transition-state theory on r2SCAN+rVV10 run on amorphous SiO₂ with 4.1 OH/nm², tetrakis(ethylmethylamido)hafnium adsorbed on a full inhibitor layer of butylphosphonic acid (bound by BuPO3H2 + OH* → PC4H10O3* + H2O; 3.4 per nm²), 1.45 nm² supercell, gas pressure 10 Pa (remark: not checked against measurements; one patch of a glass that a learned potential made; the slab has a lower form; with estimated vibrations) finished: log10 of the equilibrium fractional coverage by the intact molecule at 250 °C, ignoring reactions = -8.2
transition-state theory on optB88-vdW//r2SCAN+rVV10 run on clean tungsten (110) surface, (3-aminopropyl)triethoxysilane adsorbed, 1.13 nm² supercell, gas pressure 10 Pa (remark: not checked against measurements) finished: log10 of the equilibrium fractional coverage by the intact molecule at 250 °C, ignoring reactions = 0.0
transition-state theory on r2SCAN+rVV10 run on bare Ru(0001), bis(ethylcyclopentadienyl)ruthenium adsorbed on a full inhibitor layer of pyridine (bound by pyridine → pyridine*; 2.5 per nm²), less one molecule per cell,, 1.57 nm² cell, gas at 10 Pa (remark: not checked against measurements; with estimated vibrations) finished: log10 of the equilibrium fractional coverage by the intact molecule at 250 °C, ignoring reactions = -3.0
transition-state theory on ωB97M-V//r2SCAN+rVV10 run on amorphous Al2O3 with 7.2 OH per nm², isopropoxodimethylaluminium adsorbed on a full inhibitor layer of acetylacetone (enol) (bound by Hacac + OH* → C5H7O2* + H2O; 3.6 per nm²), 1.11 nm² cell, gas at 10 Pa (remark: not checked against measurements; one patch of a glass that a learned potential made; the slab has a lower form; with estimated vibrations) finished: log10 of the equilibrium fractional coverage by the intact molecule at 250 °C, ignoring reactions = -1.5
transition-state theory on HSE06-D3(BJ)//r2SCAN+rVV10 run on amorphous Si₃N₄ with 4.3 NH₂ and 4.3 NH per 100 Å² of surface, (1,3-cyclohexadiene)(p-cymene)ruthenium adsorbed on a full inhibitor layer of acetylacetone (enol) (bound by Hacac + NH2* → C5H7O2* + NH3; 3.4 per nm²), less one molecule per cell,, 1.16 nm² supercell, gas pressure 10 Pa (remark: not checked against measurements; crowded by its periodic images; one patch of a glass that a learned potential made; the slab has a lower form; with estimated vibrations) finished: log10 of the equilibrium fractional coverage by the intact molecule at 250 °C, ignoring reactions = -8.0
transition-state theory on r2SCAN+rVV10 run on clean (100) surface of TiN, tetrakis(dimethylamido)hafnium adsorbed on a full inhibitor layer of butylphosphonic acid (bound by BuPO3H2 → PC4H10O3* + ½ H2; 5.6 per nm²), 1.78 nm² supercell, gas pressure 10 Pa (remark: not checked against measurements; its electronic state is in doubt; with estimated vibrations) finished: log10 of the equilibrium fractional coverage by the intact molecule at 250 °C, ignoring reactions = -10.7